Computed values

[r²SCAN + a Boltzmann size-effect model] orthorhombic Nb2B3 [Cmcm, #63], (110)-oriented single crystal, current in the (110) plane at 90° to [001], completely diffuse boundary scattering at the surfaces (remark: not checked against measurements; its bulk resistivity comes from a calculation that missed its lab check): square-wire resistivity at 295 K (5 nm wide) = 46.2 μΩ cm, square-wire resistivity at 295 K (10 nm wide) = 31.2 μΩ cm, square-wire resistivity at 295 K (20 nm wide) = 23.6 μΩ cm
[r²SCAN + a Boltzmann size-effect model] L12 AgPt3 [Pm-3m, #221], (110) single crystal, transport along [001], fully diffuse surface scattering (p = 0) (remark: not checked against measurements; its bulk resistivity comes from a calculation that missed its lab check): square-wire resistivity at 295 K (5 nm wide) = 26.6 μΩ cm, square-wire resistivity at 295 K (10 nm wide) = 18.2 μΩ cm, square-wire resistivity at 295 K (20 nm wide) = 13.7 μΩ cm
[r²SCAN + a Boltzmann size-effect model] orthorhombic scandium digermanide (ScGe2) [Cmcm, #63], (010)-oriented single crystal, current in the (010) plane at 90° to [001], completely diffuse boundary scattering at the surfaces (remark: not checked against measurements; its bulk resistivity comes from a calculation that missed its lab check): square-wire resistivity at 295 K (5 nm wide) = 48.5 μΩ cm, square-wire resistivity at 295 K (10 nm wide) = 33.3 μΩ cm, square-wire resistivity at 295 K (20 nm wide) = 25.8 μΩ cm
[r²SCAN + a Boltzmann size-effect model] AlTa2C MAX phase, (10-11) single crystal, transport along [-12-10], fully diffuse surface scattering (p = 0) (remark: not checked against measurements; its bulk resistivity comes from a calculation that missed its lab check): square-wire resistivity at 295 K (5 nm wide) = 22.9 μΩ cm, square-wire resistivity at 295 K (10 nm wide) = 16.5 μΩ cm, square-wire resistivity at 295 K (20 nm wide) = 13.1 μΩ cm